Calculated properties

formula & space group & case & functional & remark & result \\
\hline
ScSbSe$_3$ & C2/c, #15 & - & a fit to the RPA's screening (on r²SCAN's bands) & - & inverse screening radius 1.18 Å⁻¹ \\
Zr$_3$Os$_3$SiP$_2$ & P$\bar{6}$2m, #189 & (20$\bar{2}$1) surface plane & DFT (PBEsol) & - & vacuum work function 4.2 eV \\
ZnGaAlGeN$_4$ & P2$_1$, #4 & (1 0 0) surface plane & DFT (r2SCAN) & - & surface energy per unit area 1.9 J m-2 \\
Hg$_8$Cd$_7$PdO$_{16}$ & P$\bar{1}$, #2 & - & hybrid DFT (HSE06) & - & volume 17 Å3/atom \\
V2Ga5 & P4/mbm & (100) surface & DFT (r2SCAN) & - & surface energy per unit area 1.5 J m-2 \\
Ti4NiCd4 & I4/mmm & - & DFT (r2SCAN) & - & bulk modulus 93 GPa \\
CsHf2N3 & P63/mmc & - & DFT (r2SCAN) & - & formation energy from the elements -1.5 eV per atom \\
Co$_2$AlB$_2$ & Cmmm, #65 & neutral Al vacancy defect, Al-rich regime & DFT (r2SCAN) & - & ΔE$_f$ 2.1 eV \\
As$_6$O$_4$Se$_5$ & Pmn2$_1$, #31 & - & hybrid DFT (HSE06) & - & calculated E$_g$ (direct) 2.59 eV; calculated E$_{gap}$ with SO coupling 2.47 eV \\
Ta$_6$PdSb & Cmcm, #63 & - & DFT (PBEsol) & - & bulk modulus 161 GPa \\
Cs$_3$InI$_4$ & Im$\bar{3}$m, #229 & - & hybrid DFT (HSE06) & - & calculated E$_g$ (direct) 3.48 eV \\
BeZnGe$_2$As$_4$ & Pc, #7 & (2 1 0) surface plane & DFT (r2SCAN) & - & surface energy per unit area 0.7 J m-2 \\
Ca$_3$MnN$_3$ & P6$_3$/m, #176 & compare: structure & PBEsol against the same structure relaxed again & - & ΔE (PBEsol) with respect to the trial's reported lower-lying structure 19 meV atom⁻¹ \\
LiTaO$_2$ & R3m, #160 & - & DFT (PBEsol) & - & bulk modulus 167 GPa \\
CrSi$_{11}$O$_{25}$ & P2, #3 & (0 0 1) surface plane, spin polarization neglected & DFT (r2SCAN) & may be polar & surface energy per unit area 1.1 J m-2 \\
Tb$_3$Ir$_2$Ge$_3$ & Cmcm, #63 & (0 0 1) surface plane & the study of adsorption in the RPA (on RPBE's orbitals and structures) & - & RPA energy of atop CO relative to its most stable non-atop site 0.22 eV \\
CrTi$_2$N$_3$ & C2/m, #12 & - & DFT (r2SCAN) & - & bulk modulus 281 GPa \\
FeCoP$_2$ & P2$_1$/m, #11 & - & DFT (r2SCAN) & - & density 6.56 g/cc; E$_{compound}$ − E$_{competing}$ phases 5 meV atom⁻¹; cohesive energy of the solid 4.52 eV per atom; DOS at the Fermi level 0.23 per eV per atom \\
ZrNbFe$_3$Rh & R3m, #160 & (10$\bar{1}$4) surface plane & DFT (r2SCAN) & - & surface energy per unit area 2.4 J m-2 \\
KSrIr3Si3 & P4/nmm & - & r²SCAN+rVV10 & - & magnetic moment 0.0 μ_B/atom \\
LuCuSe2 & Pnma & - & DD-r²SCANH with spin-orbit coupling & - & offset of the lowest direct gap above the band gap computed with DD-r²SCANH 0.06 eV \\
Mg$_{23}$OsMo$_8$O$_{48}$ & R3, #146 & - & hybrid DFT (HSE06) & - & formation energy from the elements -2.4 eV per atom \\
Tm$_3$CuGeS$_7$ & P6$_3$, #173 & (10$\bar{1}$2) surface plane & DFT (r2SCAN) & - & surface energy per unit area 0.8 J m-2 \\
Ti(CN2)2 & Pbcn & (001) surface & r²SCAN+rVV10 & - & surface energy per unit area 0.5 J m-2 \\